Computed values

DFT (PBE) gives Cr₂Os [Fd-3m] a volume per atom of 12.4 Å³/atom.
DFT (r2SCAN) predicts that UFeSi₂ [P2₁/m] (without spin polarization) has a volume per atom of 15.5 Å³/atom.